DFT results

NaInO2 (sodium indate) in R-3m, rhombohedral by DFT (r2SCAN) => G-modulus 64 GPa, elastic modulus (E) 159 GPa
Na2Tb3Mg2B4 in P-3m1, trigonal by r2SCAN+rVV10 => formation energy per atom -0.3 eV atom⁻¹
TiTaReAg in P4/nmm, tetragonal by DFT (r2SCAN) => density ρ 13.30 g cm⁻³, signed distance to the hull of all other phases (positive above) 6 meV per atom, E_coh 6.05 eV atom⁻¹, N(E_F) 0.34 per eV per atom
Rh3CuGa6 in P3m1, trigonal, (11-20) slab by DFT (r2SCAN) => surface formation energy 1.3 J/m^2
Hf3GeO8 in I-42m, O vacancy by the study of a defect (r2SCAN, against HSE06's band edges) => ΔH_f of the defect at E_F = E_VBM + E_g/2 in its most favorable growth limit 1.48 eV
Ba4Ga2TiTeO12 in C2/m, monoclinic by NEVPT2 => Cr³⁺ ⁴T2 band energy 1.53 eV, Cr³⁺ ⁴T1(F) band energy 2.42 eV
La4GaTe3 in Pm-3m, (100) surface by RPBE => RPBE ΔE_ads(*N) -0.72 eV
Mg7PtMo16O56 in P1, triclinic by hybrid DFT (HSE06) => V/N 16 A^3/atom
Ca6Y2O9 in P-3m1, trigonal by DFT (r2SCAN) => density ρ 3.95 g cm⁻³, signed distance to the hull of all other phases (positive above) 44 meV per atom, E_coh 6.09 eV atom⁻¹
Y5Ge4Se14 in P1, triclinic by r2SCAN+rVV10 => calculated minimum direct band gap 0.38 eV, calculated band gap in the presence of spin-orbit coupling 0.26 eV
LuTi8O6 in P2/m, monoclinic, (102) slab by DFT (r2SCAN) => work function 3.5 eV
Ba2AgSb in Fm-3m, cubic, (321) slab by r2SCAN+rVV10 => surface formation energy 0.6 J/m^2
Nb2O5 in P64 by DFT (r2SCAN) => magnetization M 0.0 μB/atom
ordered BiSe0.5S1.5 in Cmc21, orthorhombic by hybrid DFT (HSE06) => calculated band gap 1.6 eV
LiCuGaAlS4 in I-4, P on S's site by r2SCAN+rVV10, against HSE06's band edges => donor energy level below the bottom of the conduction band 3.46 eV, acceptor level above the VBM 1.35 eV, energy separation between the deepest defect level and the nearest band edge 1.35 eV
Nb6AgBi in P4/nmm by DFT (r2SCAN) => formation energy per atom 0.0 eV atom⁻¹
Ba3Y2F12 in P4/mbm, tetragonal by hybrid DFT (HSE06) => calculated band gap 9.4 eV
ZnGa2GeAs4 in I-42m by DFT (r2SCAN) => calculated minimum direct band gap 0.77 eV
CuAl5S8 in P4332, cubic, NSP calculation by r2SCAN+rVV10 => formation energy per atom -1.1 eV atom⁻¹
Be3B7N7Te3 in P-1, triclinic by DFT (r2SCAN) => density ρ 3.48 g cm⁻³, signed distance to the hull of all other phases (positive above) 40 meV per atom, E_coh 5.82 eV atom⁻¹
CrZr6Br12 in R-3, rhombohedral by DFT (r2SCAN) => density ρ 4.67 g cm⁻³, signed distance to the hull of all other phases (positive above) 0 meV per atom, E_coh 4.24 eV atom⁻¹
CdZn3Sn4N8 in P-4 by DFT (r2SCAN) => compression modulus 146 GPa
Ti7Ru3Pt6N3 in Pm-3m, cubic, (210) slab by DFT (r2SCAN) => surface formation energy 2.6 J/m^2
NaMo2(PO4)3 in R-3c by r2SCAN+rVV10 => density ρ 3.49 g cm⁻³, signed distance to the hull of all other phases (positive above) 2 meV per atom, E_coh 5.52 eV atom⁻¹
PrNi5 in P6/mmm, hexagonal, (10-10) slab by learned potential, on a structure that it relaxed and DFT didn't => C adsorption energy from a machine-learned potential (geometry optimized with that potential, not DFT) 1.43 eV, O adsorption energy from a machine-learned potential (geometry optimized with that potential, not DFT) -1.90 eV, E_ads(C) − E_ads(O) from an MLIP (MLIP-relaxed structure, no DFT relaxation) 3.33 eV
GaVI3 in R3c, rhombohedral by r2SCAN+rVV10 => magnetization M 0.6 μB/atom
Sr5Nb2O10 in Pc, monoclinic by r2SCAN+rVV10 => G-modulus 52 GPa, elastic modulus (E) 134 GPa
CsHf16Si16Sb9Te7 in Cm, monoclinic by r2SCAN+rVV10 => magnetization M 0.0 μB/atom
CuNb2O6 in P21/c, (201) surface by DFT (r2SCAN) => surface formation energy 0.6 J/m^2
OsIr2 in Cmcm, orthorhombic, (001) slab by DFT (r2SCAN) => work function 5.5 eV
Zn3SnMo4O16 in Cm, monoclinic by DFT (r2SCAN) => density ρ 4.64 g cm⁻³, signed distance to the hull of all other phases (positive above) 97 meV per atom, E_coh 5.04 eV atom⁻¹
RhPt5Ge2 in Cm, monoclinic by DFT (LDA) => formation energy per atom -0.3 eV atom⁻¹